r2SCAN predicts that TlTi3 (Pm-3m) (no spin) has a cell volume per atom of 18.1 A^3/atom.

r2SCAN linear response, mean field predicts that rhombohedral perovskite CrLaO3 has a molecular-field Néel point from a linear-response calculation of 323 K.